Computed values

DFT-PBE run on CdMnTi2O6 in R3, +2.4% shear strain between [11-20] and [0001] finished: total magnetic moment per atom = 0.50 μ_B/atom
DFT-PBE run on Mo3C2P in R32, -1% biaxial strain in the (0001) plane finished: atomic volume = 11.7 A^3/atom
DFT-PBE run on CrTiCN in Pmmm, +1.2% biaxial strain in the (001) plane finished: maximum distance from C to its first-shell neighbors = 2.150 Å, perpendicular strain ε⊥ along the (001) normal = -0.448 %
DFT-PBEsol run on MgTiS3 in P1 finished: formation energy from the elements = -1.28 eV per atom